Compound & Symmetry & Case & Method & Remark & Result \\
\hline
GdC2 & C2/c & - & HSE12s & - & volume 15 Å³/atom \\
C6N6O3 & #14 & pressurized to 2 GPa & r2SCAN+D3(BJ) & - & lowest optical phonon at the zone centre (negative if imaginary) 23.50 cm⁻¹ \\
Al3Ru & #194 & biaxial ε_∥ = -1%, (11-20) plane & PBEsol & - & volume 15 Å³/atom \\
C2N2Se3 & Pnma & at 1 GPa & r2SCAN+D4 & - & mean electron mass 0.66 m_e \\
Ga4InNaSe8 & #111 & with the lattice vectors of CuInGa4Se8 & PBEsol & - & elastic constant C11 72.04 GPa; elastic constant C12 55.19 GPa; elastic constant C13 34.30 GPa; elastic constant C33 40.78 GPa; elastic constant C44 -15.79 GPa \\
carbon dioxide phase III & - & pressurized to 4 GPa & BEEF-vdW & - & theoretical band gap 6.9 eV \\
InAl3As2P2 & P3m1 & -1.5% uniaxial strain along [11-20] & OFR2 & - & mean electron mass 0.37 m_e \\
Be5Cd3S4Se4 & #156 & pressurized to 4 GPa & r²SCAN & - & hole mass (harmonic mean over directions) 0.437 m_e \\
Cd3HgZn3S7 & R3m & - & PET-OMat-S (machine-learned potential) & - & volume 24 Å³/atom \\
TiCr2NbO8 & C222 & at 1.5 GPa & r²SCAN & - & net moment 0.4 μB/atom \\
PtWS3Se & #156 & - & LDA & - & density of states within about 0.2 eV of the Fermi level 0.159 states/eV per atom \\
Ag5Zr & #123 & - & TPSS & - & energy of formation 0.0 eV/atom \\
BiLiCa & #129 & - & PET-OMat-S (machine-learned potential) & - & energy of formation -0.8 eV/atom \\
AlB4N5 & #119 & - & PET-MAD-S 1.6+D3(BJ) (machine-learned potential) & - & shear modulus (Hill average) 277.7 GPa; Young's modulus (Hill average) 646.2 GPa; elastic constant C11 760.8 GPa; elastic constant C12 13.45 GPa; elastic constant C13 169.2 GPa; elastic constant C33 659.8 GPa \\
Ge5Si10C & #156 & - & SCAN & - & theoretical band gap 0.0 eV \\
Ga4N2AsSb & #156 & - & MACE-MPA-0 (machine-learned potential) & - & volume 18 Å³/atom \\
Al4CuIr3La2 & #115 & - & optPBE-vdW & - & density of states within about 0.2 eV of the Fermi level 0.747 states/eV per atom \\
Ge2Si11C & #44 & - & r²SCAN & - & lattice constant a 3.754 Å; lattice constant b 3.759 Å; lattice constant c 37.35 Å; density 2.938 g/cm³; mean distance to the nearest neighbour 2.287 Å; shortest distance from Ge to its first shell of neighbours 2.354 Å \\
AlCo2Ti & #123 & with the lattice vectors of MnCo2Al & r²SCAN & - & density of states within about 0.4 eV of the Fermi level 0.752 states/eV per atom \\
MoKCsOF5 & #44 & (010) plane strained biaxially by +2%, remaining dimensions unchanged & HSE06 & - & theoretical band gap 3.4 eV \\
Mo2CdC & R3m & - & GAM & - & density of states within about 0.2 eV of the Fermi level 0.772 states/eV per atom; mean Fermi velocity 3.280 10⁵ m/s \\
Rb2TeAt6 & #87 & - & PBEsol & - & volume 44 Å³/atom \\
Cu3Au-type Ir3Ti & - & pressurized to 2 GPa & SCAN & - & theoretical band gap 0.0 eV \\
molybdenum trioxide-II & #11 & uniaxially strained by -1.5% along [100] & r2SCAN+rVV10 & - & energy relative to the unstrained cell 1.590 meV/atom; uniaxial stress, positive in tension -2.645 GPa \\
Ga4BPAs4 & #44 & biaxial ε_∥ = +2%, (100) plane & r²SCAN & - & volume 21 Å³/atom \\
MgCdZn4S2Se4 & P1 & - & MACE-MPA-0 (machine-learned potential) & - & volume 24 Å³/atom \\
Sn5Pt2 & #166 & - & HSE06 & - & elastic constant C33 132.4 GPa; elastic constant C44 33.36 GPa; Poisson's ratio (Hill average) 0.333; longitudinal speed of sound in a polycrystal 3.674 km/s; transverse speed of sound in a polycrystal 1.839 km/s; elastic Debye temperature 214.1 K \\
Rh7Ti & #225 & biaxial ε_∥ = -1%, (110) plane & HSE06 & - & energy relative to the unstrained cell 4.762 meV/atom; mean in-plane stress, positive in tension -5.748 GPa \\
SnV2Nb & #40 & - & MS1 & - & density of states within about 0.2 eV of the Fermi level 1.171 states/eV per atom \\
InMo3Cr2V6 & #71 & pressurized to 9 GPa & r²SCAN & - & density of states within about 0.4 eV of the Fermi level 0.739 states/eV per atom \\
Nb4TiC4 & #87 & - & PBEsol & - & elastic constant C33 552.8 GPa; elastic constant C44 132.4 GPa; Poisson's ratio (Hill average) 0.235; longitudinal speed of sound in a polycrystal 7.914 km/s; transverse speed of sound in a polycrystal 4.660 km/s; elastic Debye temperature 671.9 K \\
Ir4Mg2SrSi4 & #121 & - & PET-MAD-S 1.6 (machine-learned potential) & without LO-TO splitting & top optical phonon 494 cm-1 \\